Calculated properties

PdRhIrS₄ in No. 74 | r2SCAN meta-GGA | volume 17.5 Å^3/atom
Cu₂PSe₄ in No. 121 | r2SCAN meta-GGA | volume 22.5 Å^3/atom
La₆Zn₅ in No. 71 | r2SCAN meta-GGA | volume 28.1 Å^3/atom
Ba2Ag3Ga4Al in P-4m2 | r2SCAN meta-GGA | volume 23.2 Å^3/atom
Ba₄ZnGa₃ in No. 25 | r2SCAN meta-GGA | volume 34.6 Å^3/atom
Al₄SnS₇ in No. 31 | r2SCAN meta-GGA | volume 23.9 Å^3/atom
WRuZn in No. 129 | r2SCAN meta-GGA | volume 14.4 Å^3/atom
Ca6AgGa2 in P42/mnm | r2SCAN meta-GGA | volume 29.4 Å^3/atom